With r2SCAN+rVV10, we obtain for PdTeCl2 in P-1 an effective mass of electrons in the layer plane of 0.61 m_e, an electron DOS effective mass of 1.2 m_e, a 300 K effective density of conduction-band states NC of 3.3e+19 cm^-3, an energy separation to the next conduction band of 0.62 eV, a hole eff. mass of 1.8 m_e and a hole effective mass parallel to the layers of 2.1 m_e.
With r2SCAN+rVV10, we obtain for SnTeSe4 in C2/m an effective mass of electrons in the layer plane of 0.35 m_e, an electron DOS effective mass of 0.63 m_e, a 300 K effective density of conduction-band states NC of 1.3e+19 cm^-3, an energy separation to the next conduction band of 1.32 eV, a hole eff. mass of 0.53 m_e and a hole effective mass parallel to the layers of 0.46 m_e.
With r2SCAN+rVV10, we obtain for C6H6N4O3Pb in P21/c an effective mass of electrons in the layer plane of 5.0 m_e, an electron DOS effective mass of 7.4 m_e, a 300 K effective density of conduction-band states NC of 5e+20 cm^-3, an energy separation to the next conduction band of 0.00 eV, a hole eff. mass of 2.5 m_e and a hole effective mass parallel to the layers of 1.7 m_e.
Calculations on NaICl4 (sodium tetrachloroiodate) in C2/c with r2SCAN+rVV10 yield an effective mass of electrons in the layer plane of 2.1 m_e, an electron DOS effective mass of 3.8 m_e, a 300 K effective density of conduction-band states NC of 1.9e+20 cm^-3, an energy separation to the next conduction band of 0.00 eV, a hole eff. mass of 11 m_e and a hole effective mass parallel to the layers of 11 m_e.
Calculations on TiLuO3I in C2/m with r2SCAN+rVV10 yield an effective mass of electrons in the layer plane of 5.0 m_e, an electron DOS effective mass of 7.9 m_e, a 300 K effective density of conduction-band states NC of 5.5e+20 cm^-3, an energy separation to the next conduction band of 0.24 eV, a hole eff. mass of 0.81 m_e and a hole effective mass parallel to the layers of 0.54 m_e.
Calculations on Y2S2BrCl in Pmm2 with r2SCAN+rVV10 yield an effective mass of electrons in the layer plane of 0.95 m_e, an electron DOS effective mass of 1.3 m_e, a 300 K effective density of conduction-band states NC of 3.8e+19 cm^-3, an energy separation to the next conduction band of 0.05 eV, a hole eff. mass of 0.62 m_e and a hole effective mass parallel to the layers of 0.41 m_e.
With r2SCAN+rVV10, we obtain for GdInBr6 in C2 an effective mass of electrons in the layer plane of 1.0 m_e, an electron DOS effective mass of 0.72 m_e, a 300 K effective density of conduction-band states NC of 1.5e+19 cm^-3, a splitting between the lowest CB and the next like-spin CB of 0.22 eV, a ΔE from CBM to opposite-spin CBM of 0.04 eV and a hole eff. mass of 2.1 m_e.
With r2SCAN+rVV10, we obtain for Bi(TeO3)I in P21/c an effective mass of electrons in the layer plane of 0.71 m_e, an electron DOS effective mass of 1.8 m_e, a 300 K effective density of conduction-band states NC of 6.2e+19 cm^-3, an energy separation to the next conduction band of 0.00 eV, a hole eff. mass of 2.6 m_e and a hole effective mass parallel to the layers of 1.9 m_e.
Calculations on ScSbSe3 in P21/m with r2SCAN+rVV10 yield an effective mass of electrons in the layer plane of 0.54 m_e, an electron DOS effective mass of 1.7 m_e, a 300 K effective density of conduction-band states NC of 5.6e+19 cm^-3, an energy separation to the next conduction band of 0.40 eV, a hole eff. mass of 0.56 m_e and a hole effective mass parallel to the layers of 0.58 m_e.
With r2SCAN+U+rVV10, we obtain for CoZrBr6 in C2/c an effective mass of electrons in the layer plane of 5.6 m_e, an electron DOS effective mass of 7.7 m_e, a 300 K effective density of conduction-band states NC of 5.3e+20 cm^-3, a splitting between the lowest CB and the next like-spin CB of 0.15 eV, a hole eff. mass of 3.9 m_e and a hole effective mass parallel to the layers of 2.8 m_e.
Calculations on UCrSe4 in P2/m with r2SCAN+rVV10 yield an effective mass of electrons in the layer plane of 3.6 m_e, an electron DOS effective mass of 6.4 m_e, a 300 K effective density of conduction-band states NC of 4.1e+20 cm^-3, a splitting between the lowest CB and the next like-spin CB of 0.00 eV, a hole eff. mass of 1.7 m_e and a hole effective mass parallel to the layers of 1.5 m_e.
With r2SCAN+rVV10, we obtain for GaUI4 in C2/m an effective mass of electrons in the layer plane of 0.80 m_e, an electron DOS effective mass of 1.1 m_e, a 300 K effective density of conduction-band states NC of 2.7e+19 cm^-3, a splitting between the lowest CB and the next like-spin CB of 0.69 eV, a ΔE from CBM to opposite-spin CBM of 0.62 eV and a hole eff. mass of 7.1 m_e.
With r2SCAN+rVV10, we obtain for SnIn2Se3 in P21/m an effective mass of electrons in the layer plane of 0.43 m_e, an electron DOS effective mass of 0.76 m_e, a 300 K effective density of conduction-band states NC of 1.7e+19 cm^-3, an energy separation to the next conduction band of 0.00 eV, a hole eff. mass of 0.51 m_e and a hole effective mass parallel to the layers of 0.68 m_e.
Calculations on AlAuSe2 in C2 with r2SCAN+rVV10 yield an effective mass of electrons in the layer plane of 0.35 m_e, an electron DOS effective mass of 0.54 m_e, a 300 K effective density of conduction-band states NC of 1e+19 cm^-3, an energy separation to the next conduction band of 0.06 eV, a hole eff. mass of 1.9 m_e and a hole effective mass parallel to the layers of 1.4 m_e.
With r2SCAN+rVV10, we obtain for NaCl·2H2O in P21/c an effective mass of electrons in the layer plane of 0.48 m_e, an electron DOS effective mass of 0.48 m_e, a 300 K effective density of conduction-band states NC of 8.3e+18 cm^-3, an energy separation to the next conduction band of 1.51 eV, a hole eff. mass of 18 m_e and a hole effective mass parallel to the layers of 18 m_e.
With r2SCAN+rVV10, we obtain for AgH4Te in C2/m an effective mass of electrons in the layer plane of 0.82 m_e, an electron DOS effective mass of 1.6 m_e, a 300 K effective density of conduction-band states NC of 5.1e+19 cm^-3, an energy separation to the next conduction band of 0.90 eV, a hole eff. mass of 0.42 m_e and a hole effective mass parallel to the layers of 0.29 m_e.